2H-niobium diselenide (#194) was studied in HSE06+D3(BJ), where its electronic density of states near the Fermi level (within about 0.4 eV) equals 0.610 states/eV per atom.
A selenium substitutional on phosphorus (9-fold site) in YbRh6P4 (#143) (1 out of 12) was studied in BEEF-vdW, where its electronic density of states near the Fermi level (within about 0.4 eV) equals 0.449 states/eV per atom.
Within DFT (PBEsol), a silver substitutional on gold (next to 2 In and 4 Sn) in Au4InSn5 (#12) (1 out of 20) is found to have an electronic density of states near the Fermi level (within about 0.4 eV) of 0.395 states/eV per atom.
A neutral antimony-site vacancy in InGa3As3Sb (#160) (supercell of 32 atoms) was studied in DFT (PBEsol), where its electronic density of states near the Fermi level (within about 0.4 eV) equals 0.145 states/eV per atom.
Within vdW-DF2, a phosphorus substitutional on oxygen (next to 4 Sn) in a sheet of Sn3CuO4 (1 out of 16) is found to have an electronic density of states near the Fermi level (within about 0.4 eV) of 0.353 states/eV per atom.
Within DFT (r2SCAN), a neutral vanadium-site vacancy (next to 8 V) in V2Ru (#164) (supercell of 36 atoms) (remark: doubtful: the average over energy may be far from the value at the Fermi level itself, and can even change the other way) is found to have an electronic density of states near the Fermi level (within about 0.4 eV) of 0.712 states/eV per atom.
Within BEEF-vdW, Ag5Cu4 (#107) is found to have an electronic density of states near the Fermi level (within about 0.4 eV) of 0.284 states/eV per atom.
Zr3TaS8 (#166) was studied in HSE06+D3(BJ), where its electronic density of states near the Fermi level (within about 0.4 eV) equals 0.263 states/eV per atom.